Computed values

Q: What does DFT (LDA) give for Si2N2O (Cmc21)?
A: The calculated maximum gap around the Fermi energy is 4.755 eV and the calculated ε(lowest unoccupied) − ε(highest occupied) is 4.755 eV.

Task: estimate the DFT-HSE06 result for a (11-20)-oriented surface of Cd3S2Se (P3m1, No. 156) (6.4 Å film).
Answer: EA 3.8 eV